| Compound | Space group | Case | Method | Formation energy [eV/atom] | experimental value |
|---|---|---|---|---|---|
| Na3CuFe2O6 | C2/m | - | r2SCAN+U | -1.56 | - |
| tetragonal CuPb2TeO6 | I4/m | - | r2SCAN+rVV10 | -1.17 | - |
| tetragonal TiCu2Na2S4 | P4_2/mcm | - | r2SCAN+rVV10 | -1.09 | - |
| tetragonal GaZnCsAs2 | I-4m2 | - | r2SCAN+rVV10 | -0.52 | - |
| tetragonal Sn2Zn2Ca | I4/mmm | - | DFT-r2SCAN | -0.29 | - |
| monoclinic V2O4H | Pm | - | DFT-r2SCAN | -2.31 | - |
| orthorhombic PtK2S | Cmcm | - | DFT-r2SCAN | -0.86 | - |
| monoclinic BiCs2Cl5 | C2/m | - | r2SCAN+rVV10 | -1.86 | - |
| tetragonal Mg2BaP2 | I4/mmm | - | LAK | -1.06 | - |
| tetragonal NaN3 | I4/mcm | - | r2SCAN+rVV10 | -0.16 | NaN3 (R-3m): formation enthalpy = 5.186 kcal/mol |
| monoclinic CuLi2N | C2/m | - | DFT-HSE06 | -0.29 | - |
| monoclinic Fe2NaO4 | P2_1/m | - | DFT-r2SCAN | -1.58 | - |
| hexagonal Be2NaBO3F2 | P6_3 | - | DFT-r2SCAN | -2.92 | - |
| orthorhombic Ba4NAt4Cl | I222 | - | r2SCAN+rVV10 | -1.80 | - |
| tetragonal PtZrH | P4/nmm | - | DFT-PBEsol | -0.87 | - |
| orthorhombic PtRhV | Cmcm | - | DFT-r2SCAN | -0.53 | - |
| Na2Al2O(BO3)2 | Cm | - | r2SCAN+rVV10 | -2.79 | - |
| orthorhombic Sn2RhSr | Cmcm | - | DFT-r2SCAN | -0.68 | - |
| VReCl6 | P-31m | - | r2SCAN+U | -1.16 | - |
| CsCuHfSe2S | Cmcm | - | DFT-r2SCAN | -1.37 | - |
| tetragonal GaSi2As | I-42d | - | DFT-HSE06 | 0.01 | - |
| K3Sn2I7 | I4/mmm | - | DFT-r2SCAN | -1.05 | - |
| orthorhombic Ni4Mo2As3 | Amm2 | no spin | DFT-PBE | -0.20 | - |
| Li4BiS2Br3 | P3m1 | - | r2SCAN+D4 | -1.38 | - |